Computed values

Formula & System & Method & Remark & Ge 2p core-level shift with respect to Ge_Zr in the 0 charge state [eV] \\
\hline
baddeleyite (zirconium oxide) & Ge at the Zr position next to Al at the Zr position (GeZr–AlZr), charge -3, atom: Ge with 3 O at 1.97 to 2.02 Å, part of the defect & HSE06 ΔSCF on r2SCAN geometries & such values missed their lab check & -2.23 \\